Calculated properties

crystal, system, method, remark, result
amorphous In-Ga-Zn oxide (In:Ga:Zn = 5:1:6), "H atom (of a hydroxyl; nearest O at 0.981 and 1.93 Å; its O has In at 2.23 Å (which has 6 O), Zn at 2.29 Å (4 O), In at 2.34 Å (6 O)) at interstitial H (charge -1; as a hydroxyl; nearest metals In at 2.6 Å, In at 2.7 Å, In at 2.7 Å, Zn at 2.8 Å and Ga at 2.9 Å)", r2SCAN, "such values missed their lab check, which had only other elements; a learned potential made the glass; metals trap two of the electrons, and in HSE06 such forms are almost never as stable as charge +1; includes a lasting rearrangement of the glass", ²H NMR quadrupolar coupling parameter C_Q 0.248 MHz; quadrupolar asymmetry 0.05
CsCl-type RuAl bicrystal with P-for-Al substitution at its Σ5 (310)[001] symmetric tilt boundary, boundary loaded with 1.18 solute atoms per nm², r2SCAN + Landauer transport, this method missed its lab check on pure metals' clean boundaries; may not be converged, segregation-induced change in GB specific resistance 0.080 fΩ m²; ASR (area-specific resistance) 2.48 fΩ m²; average probability of electron reflection 76.4 %; Landauer conductance per unit area 0.3084 ×10¹⁵ S/m²